Simulation summary

r2SCAN+rVV10 with HSE06 band edges gives the orthorhombic perovskite YScO3 (001)/tetragonal CuInSe2 (110) interface a VBM of YScO3 relative to CuInSe2 of -2.26 eV and a CBM of YScO3 relative to CuInSe2 of 3.30 eV.
r2SCAN+rVV10 with HSE06 band edges gives the cubic GeTe (110)/γ-Sr2GeSe4 (010) interface a VBM of GeTe relative to Sr2GeSe4 of 1.21 eV and a CBM of GeTe relative to Sr2GeSe4 of -1.14 eV.